Simulation summary

crystal & space group & functional & remark & result \\
\hline
Te & C2/m & DFT-PBEsol & doubtful: the k-mesh, or the interpolation on it, may be too coarse & density of states N(E) averaged over approximately EF ± 0.2 eV 0.363 states/eV per atom \\
ScAlO3 & R-3c & SevenNet-l3i5 (machine-learned potential) & - & C11 -2716 GPa; C12 3312 GPa; C13 95.89 GPa; C33 298.5 GPa; C44 -19.85 GPa \\